formula  symmetry  method  result
molybdenum gallium silicide (MoGa2Si)  C2/c, monoclinic  PET-MAD, harmonic, on a structure that the potential relaxed and DFT didn't  frequency of the softest zone-centre optic mode with a machine-learning interatomic potential (negative when imaginary) 26 cm^-1; highest Γ-point phonon frequency without LO-TO splitting (machine-learning potential) 471 cm^-1; lowest cell-doubling zone-boundary phonon frequency (MLIP, imaginary modes shown as negative) 14 cm^-1; wavenumber of the largest imaginary mode from a machine-learned force field (written as negative, 0 if absent) 0 cm^-1; highest phonon frequency from a machine-learned interatomic potential 471 cm^-1; average phonon frequency from a machine-learning interatomic potential 202 cm^-1
cobalt indium fluoride (CoInF7)  Pnma, orthorhombic  PET-MAD, harmonic, on a structure that the potential relaxed and DFT didn't  frequency of the softest zone-centre optic mode with a machine-learning interatomic potential (negative when imaginary) 29 cm^-1; highest Γ-point phonon frequency without LO-TO splitting (machine-learning potential) 714 cm^-1; lowest cell-doubling zone-boundary phonon frequency (MLIP, imaginary modes shown as negative) 26 cm^-1; wavenumber of the largest imaginary mode from a machine-learned force field (written as negative, 0 if absent) 0 cm^-1; highest phonon frequency from a machine-learned interatomic potential 717 cm^-1; average phonon frequency from a machine-learning interatomic potential 314 cm^-1
silver aluminum tin germanide (Ag2AlSn3Ge3)  Pmma, orthorhombic  PET-MAD, harmonic, on a structure that the potential relaxed and DFT didn't  frequency of the softest zone-centre optic mode with a machine-learning interatomic potential (negative when imaginary) 7 cm^-1; highest Γ-point phonon frequency without LO-TO splitting (machine-learning potential) 257 cm^-1; lowest cell-doubling zone-boundary phonon frequency (MLIP, imaginary modes shown as negative) 4 cm^-1; wavenumber of the largest imaginary mode from a machine-learned force field (written as negative, 0 if absent) 0 cm^-1; highest phonon frequency from a machine-learned interatomic potential 283 cm^-1; average phonon frequency from a machine-learning interatomic potential 141 cm^-1
NiMnTi2N4  P4/mmm  PET-OMat, harmonic, on a structure that the potential relaxed and DFT didn't  frequency of the softest zone-centre optic mode with a machine-learning interatomic potential (negative when imaginary) -47 cm^-1; highest Γ-point phonon frequency without LO-TO splitting (machine-learning potential) 553 cm^-1; lowest cell-doubling zone-boundary phonon frequency (MLIP, imaginary modes shown as negative) 26 cm^-1; wavenumber of the largest imaginary mode from a machine-learned force field (written as negative, 0 if absent) -47 cm^-1; highest phonon frequency from a machine-learned interatomic potential 640 cm^-1
lanthanum scandium nitride (LaSc2N3)  P2_1/m, monoclinic  PET-MAD, harmonic, on a structure that the potential relaxed and DFT didn't  frequency of the softest zone-centre optic mode with a machine-learning interatomic potential (negative when imaginary) 25 cm^-1; highest Γ-point phonon frequency without LO-TO splitting (machine-learning potential) 629 cm^-1; lowest cell-doubling zone-boundary phonon frequency (MLIP, imaginary modes shown as negative) 15 cm^-1; wavenumber of the largest imaginary mode from a machine-learned force field (written as negative, 0 if absent) 0 cm^-1; highest phonon frequency from a machine-learned interatomic potential 660 cm^-1; average phonon frequency from a machine-learning interatomic potential 330 cm^-1
platinum gold zirconium oxide (Pt2Au2ZrO5)  Pm, monoclinic  PET-MAD, harmonic, on a structure that the potential relaxed and DFT didn't  frequency of the softest zone-centre optic mode with a machine-learning interatomic potential (negative when imaginary) 9 cm^-1; highest Γ-point phonon frequency without LO-TO splitting (machine-learning potential) 798 cm^-1; lowest cell-doubling zone-boundary phonon frequency (MLIP, imaginary modes shown as negative) -30 cm^-1; wavenumber of the largest imaginary mode from a machine-learned force field (written as negative, 0 if absent) -30 cm^-1; highest phonon frequency from a machine-learned interatomic potential 810 cm^-1
MoMnSb2  P21/m  PET-OMat, harmonic, on a structure that the potential relaxed and DFT didn't  frequency of the softest zone-centre optic mode with a machine-learning interatomic potential (negative when imaginary) 89 cm^-1; highest Γ-point phonon frequency without LO-TO splitting (machine-learning potential) 227 cm^-1; lowest cell-doubling zone-boundary phonon frequency (MLIP, imaginary modes shown as negative) 37 cm^-1; wavenumber of the largest imaginary mode from a machine-learned force field (written as negative, 0 if absent) 0 cm^-1; highest phonon frequency from a machine-learned interatomic potential 230 cm^-1; average phonon frequency from a machine-learning interatomic potential 147 cm^-1
Ti5Ge  P21/m  PET-OMat, harmonic, on a structure that the potential relaxed and DFT didn't  frequency of the softest zone-centre optic mode with a machine-learning interatomic potential (negative when imaginary) 40 cm^-1; highest Γ-point phonon frequency without LO-TO splitting (machine-learning potential) 276 cm^-1; lowest cell-doubling zone-boundary phonon frequency (MLIP, imaginary modes shown as negative) 14 cm^-1; wavenumber of the largest imaginary mode from a machine-learned force field (written as negative, 0 if absent) 0 cm^-1; highest phonon frequency from a machine-learned interatomic potential 276 cm^-1; average phonon frequency from a machine-learning interatomic potential 177 cm^-1